Compound & Symmetry & Theory & Remark & Mixing enthalpy with respect to Pnma Sb2Se3 and Pnma Sb2S3 [meV per atom] \\
\hline
ordered Sb2Se1.25S1.75 & Pm & LDA & doubtful: it includes the strain energy of another functional's geometry & 3.520 \\